Simulation summary

monoclinic C₁₂H₂₀F₂GeN₂O₂ (#15) / r2SCAN+rVV10 / Bader partial charge averaged over N sites -1.30 e / Bader partial charge averaged over H sites 0.04 e / Bader partial charge averaged over Ge sites 2.18 e / Bader partial charge averaged over C sites 0.31 e / Bader partial charge averaged over O sites -1.26 e / Bader partial charge averaged over F sites -0.78 e
monoclinic Al₂SiO₅ (#6) / r2SCAN meta-GGA / Bader partial charge averaged over Al sites 2.59 e / Bader partial charge averaged over Si sites 3.33 e / Bader partial charge averaged over O sites -1.70 e